DFT results

Task: estimate the r²SCAN+rVV10 result for Al2Ge2TeO10 (space group #136).
Answer: formation enthalpy -2.21 eV per atom